Cs₃(SO₄)F [P-43m]; DFT-HSE06; atomic volume 24 Å³ per atom
Fe₅Rh₉Sn₅ [I-4]; DFT-PBE; crystal density 10.00 g/cc; decomposition energy (negative if stable) 42 meV per atom; cohesive energy 5.08 eV per atom; DOS at EF 0.63 per eV per atom
Zr₃Tl [Pm-3m]; DFT-r2SCAN; shear modulus G 52 GPa; Young's modulus of elasticity 133 GPa
Cs2TiF6 [P-3m1]; r2SCAN+rVV10; E_form -3.6 eV per atom
TiMo₂C₂ [Pbcn]; DFT-r2SCAN; E_form -0.5 eV per atom
LiBeBO₃ [P-1]; DFT-PBE; E_form -2.5 eV per atom
SrMnAsF [P4/nmm]; r2SCAN+rVV10; crystal density 5.15 g/cc; decomposition energy (negative if stable) -64 meV per atom; cohesive energy 4.58 eV per atom
Hf2ZrN4 [R-3m]; DFT-PBE; crystal density 9.77 g/cc; decomposition energy (negative if stable) 63 meV per atom; cohesive energy 7.24 eV per atom
AgScSe₂ [C2]; DFT-HSE06; computed band gap 1.6 eV
Ba₂Pb₂Pa₂O₁₁ [Cmmm]; DFT-r2SCAN; atomic volume 17 Å³ per atom
Ba₃Mn₂O₅(OH)₂ [C2]; r2SCAN+rVV10; atomic volume 13 Å³ per atom
NiCr2S2Cl4 [P-1]; DFT-r2SCAN; energy separation between spin-up and spin-down conduction band minima 0.94 eV
hexagonal potassium antimonide; DFT-HSE06; computed band gap 1.0 eV [lab value: band gap 1.1 eV (hexagonal, n-type photocathode)]
Tm₃O₄Br [Cmcm]; DFT-PBE; E_form -3.4 eV per atom
CrSi₂ (chromium disilicide) [I4/mmm]; DFT-PBE; E_form -0.4 eV per atom [lab value: CrSi2 (P6222): formation enthalpy -23.1 kcal/mol (298 K)]
MoSi2-type OsAl₂; DFT-r2SCAN; shear modulus G 157 GPa; Young's modulus of elasticity 376 GPa
TlYb₂AsTe₄ [Cmm2]; DFT-r2SCAN; E_form -1.0 eV per atom
Lu₂Ag [I4/mmm]; DFT-r2SCAN; shear modulus G 32 GPa; Young's modulus of elasticity 84 GPa
CsP2N3F2 [P31m]; DFT-r2SCAN; crystal density 3.60 g/cc; cohesive energy 4.47 eV per atom
MnCuGe [P4/nmm]; DFT-r2SCAN; crystal density 7.33 g/cc; cohesive energy 3.79 eV per atom; DOS at EF 0.306 per eV per atom
Co₂Be₇Si₂ [R3m]; DFT-PBE; E_form -0.2 eV per atom
CsRbI2 [P4/mmm]; DFT-r2SCAN; atomic volume 46 Å³ per atom
Cs2CdIBr3 [P4/nmm]; r2SCAN+rVV10; atomic volume 40 Å³ per atom
RbNiF₄ [Pmma]; r2SCAN+U; computed band gap 1.5 eV
CsAg₂F₇ [Cmc2₁]; the learned potential PET-MAD, at its own relaxed structure and not DFT's; volume from machine-learning force field relaxation without DFT refinement 16.39 Å³ per atom; formation energy from geometry optimization with a machine learning interatomic potential alone -1.539 eV per atom; ML-predicted energy above hull at the ML-relaxed geometry 87 meV per atom
KPt₂Bi₂ [P2₁/m]; r2SCAN+rVV10; atomic volume 25 Å³ per atom
Na₂CN₂ (disodium cyanamide) [Fdd2]; r2SCAN+rVV10; E_form -0.6 eV per atom
VNiSi [Pnma], spin-paired calculation; DFT-r2SCAN; E_form -0.6 eV per atom
K3Ru4P5 [Cmcm]; r2SCAN+rVV10; net spin moment 0.0 Bohr magnetons per atom
Ge₄Te₂SeS [P1]; DFT-PBE; E_form -0.1 eV per atom
Rb₂KInCl₆ [Fm-3m]; DFT-HSE06; computed smallest direct gap 5.22 eV
Li₂Mn₃NbO₈ [C2/m]; r2SCAN+U; E_form -2.3 eV per atom